DFT results

RPBE//rev-vdW-DF2 run on Al(CH3CH(CH2)CH3)F surface species on NiAl(110) whose outermost layer consists of Al and Ni atoms (remark: the same calculation in rev-vdW-DF2 missed its lab check) finished: ΔE_form (ref. Al(s), CH4(g), HF(g), H2(g)) = 1.11 eV
DD-PBE0 run on hole-induced peroxide defect (self-trapped holes, net charge +2) in amorphous In-Ga-Zn oxide of atomic ratio In:Ga:Zn = 10:1:1, at most a few Å from an O site at E_VBM, starting coordination 3 × In (r = 2.04, 2.06, 2.11 Å), μ_e at the CBM, vs. the perfect film (remark: a learned potential made the glass; not checked against measurements, and a related check on crystals missed; one site in one model) finished: ΔE_f (charge +2) = 2.71 eV
r²SCAN+rVV10//rev-vdW-DF2 run on SiH2OH/Ru(10-11) (remark: the same calculation in rev-vdW-DF2 missed its lab check; some starts fell apart, so it may be short-lived) finished: energy of formation from H2O(g), SiH4(g) and H2(g) = -3.81 eV
r²SCAN run on F interstitial in amorphous Ga-Zn-O (Ga:Zn = 1:1), fluoride site in the -1 state, cation–F distances 1.97 Å (Zn), 2.05 Å (Ga), 2.43 Å (Zn), E_F at the CB edge, vs. ½F2 (remark: a learned potential made the glass; not checked against measurements; one site in one model) finished: ΔE_f (charge -1) = -3.47 eV
r²SCAN+rVV10//rev-vdW-DF2 run on CH3CH/t-MoSi2(112) (Si-terminated) (remark: the same calculation in rev-vdW-DF2 missed its lab check) finished: E_f (vs. CH4(g), H2(g)) = 1.25 eV
HSE06 (relaxed in HSE06) run on fluorine substituting for oxygen in amorphous indium gallium oxide with In:Ga = 1:2, oxygen position formerly bound to gallium at 1.90, 1.90 and 1.97 Å and indium at 2.54 Å, Fermi level at the bottom of the conduction band, relative to half a molecule each of F2 and O2 (remark: a learned potential made the glass; not checked against measurements; one site in one model; includes a lasting rearrangement of the glass) finished: ΔE_f (charge -1) = 1.94 eV
RPBE//rev-vdW-DF2 run on SiClOC(CH3)(CHC(CH3)(O)) on the Si-termination of CoSi2(111) (remark: the same calculation in rev-vdW-DF2 missed its lab check) finished: ΔE_f (references: CH4(g), H2O(g), SiH4(g), HCl(g), H2(g)) = 5.27 eV
optB88-vdW//rev-vdW-DF2 run on Rh(CH2CHCH2)(CH2CHCH) adsorbed on Rh(211) (remark: the same calculation in rev-vdW-DF2 missed its lab check) finished: E_f [reference phases: Rh(s), CH4(g), H2(g)] = 4.02 eV
rev-vdW-DF2 run on cyclo-CH2CH2CHCHCH adsorbed on Ir(211) (remark: this method missed its lab check) finished: E_f (vs. CH4(g), H2(g)) = 2.70 eV
RPBE//rev-vdW-DF2 run on AlH(CH3)2F on Al-terminated gamma-TiAl(110) (remark: the same calculation in rev-vdW-DF2 missed its lab check; some starts fell apart, so it may be short-lived) finished: ΔE_form (ref. Al(s), CH4(g), HF(g), H2(g)) = -0.82 eV
r²SCAN run on interstitial N2 in a-InGaZnO with In:Ga:Zn = 1:1:4, adjacent to a void, where the charge 0 state is an N2 molecule with no metal bound to either N, Fermi energy at the conduction band edge, relative to gaseous N2 (remark: a learned potential made the glass; not checked against measurements; without dispersion; one site in one model) finished: ΔE_f (charge 0) = 0.30 eV
optB88-vdW//rev-vdW-DF2 run on cyclo[C(CH2CH3)(SiI2)CHCHCHCH] adsorbed on Ni/Si-terminated NiSi(010) (axes b < a < c) (remark: the same calculation in rev-vdW-DF2 missed its lab check; some starts fell apart, so it may be short-lived) finished: ΔE_form (ref. CH4(g), SiH4(g), HI(g), H2(g)) = 2.49 eV